Calculated properties

r2SCAN+rVV10 run on vitreous GeSe₂, reaction Se-Se + CH3OH → Se-OCH3 + H-Se of one molecule with one Se-Se bond, at one 2.31 Å bond picked for a low product, with the attacked Se bonded to 1 Se and 1 Ge, and the leaving Se to 1 Se and 1 Ge at an angle of 108° to the bond (remark: this method missed its lab check on reaction energies; a learned potential made the glass) finished: free energy change of the reaction at 25 °C with every gaseous species at 1 bar = 1.11 eV, free energy change of the reaction at 400 °C with every gaseous species at 1 bar = 1.71 eV, free energy change of the reaction at 900 °C with every gaseous species at 1 bar = 2.45 eV